DFT results

iron palladium (I4<sub>1</sub>/amd), (001) biaxial strain, ε<sub>∥</sub> = +1%, ε<sub>⊥</sub> = 0 / OFR2 / calculated band gap 0.0 eV
NiS6F2 (C2/m) / rVV10 / calculated band gap 0.7 eV